First-principles data

Calculations on the dissociation of SiCl$_3$OC(CH$_3$)(CHC(CH$_3$)(O))* into acac* and SiCl$_3$* on Si-terminated CoSi$_2$(111) (acac: acetylacetonate) with RPBE//rev-vdW-DF2 (remark: a lower, chelated state may have been missed; DFT didn't follow the whole path; the reactant is unbound in this method, so this means little) yield an intrinsic activation energy of the surface step, from the adsorbed reactant of 1.61 eV.
Calculations on SiHF$_3$(ads) → SiF$_3$(ads) + H(ads) on Si-terminated C54-phase TiSi$_2$(111) with r2SCAN+rVV10//rev-vdW-DF2 (remark: the same calculation in rev-vdW-DF2 missed its lab check; a pose with a barely broken bond is lower; DFT didn't follow the whole path) yield an intrinsic activation energy of the surface step, from the adsorbed reactant of 0.21 eV.
Calculations on the elementary step MoF$_5$* + * → MoF$_4$* + F* on tetragonal MoSi$_2$(112) with Si termination with rev-vdW-DF2 (remark: this method missed its lab check; further bonds break past the saddle) yield an intrinsic activation energy of the surface step, from the adsorbed reactant of 0.16 eV and an energy of the activated complex relative to the reactant in the gas phase of -2.59 eV.
Calculations on SiHF* → SiF* + H* on the Si-terminated Mo$_3$Si(110) surface with r2SCAN+rVV10//rev-vdW-DF2 (remark: the same calculation in rev-vdW-DF2 missed its lab check; the top lies below the separated reactants or products) yield an intrinsic activation energy of the surface step, from the adsorbed reactant of 0.19 eV.